First-principles data

the reaction Ru(C2H5)Cp(CO)2* + O* → Ru(CH3CH)Cp(CO)2* + OH* on Ru(0001)
functional: RPBE//rev-vdW-DF2
ΔE‡ from the separately adsorbed reactants: 1.48 eV